{"compound": "NiCO₄", "space_group": "P2₁", "method": "HSE06", "ε∞": 2.99, "real part of the refractive index": 1.73, "birefringence": 0.145, "below-bandgap Fresnel reflectance": 0.071, "electronic polarizability [Å³ per formula unit]": 5.98}